First-principles data

Task: estimate the PBEsol on HSE06 geometries result for the Oᵢ-Hf_Si complex in beta-Si₃N₄ (charge -1, spin 1/2, about C1 symmetry, nucleus: Si with 4 N at 1.70 to 1.74 Å, 2.98 Å from the atom with the most spin) (remark: this charge is never the stable one; the isotropic part lacks core polarization).
Answer: A_iso(²⁹Si) 12.9 MHz and A_dip(²⁹Si) (A∥ = A_iso + 2A_dip) -1.01 MHz

Q: What does BEEF-vdW on rev-vdW-DF2 geometries give for an ordered monolayer of the sulfonic acid C18H38O3S (R-SO3H → RSO3* + ½ H2, R = octadecyl) on bare W(110) (remark: this kind of calculation missed its lab check)?
A: The packing density with the lowest energy per molecule among 3.54, 4.04 and 4.72 is 4.72 molecules/nm².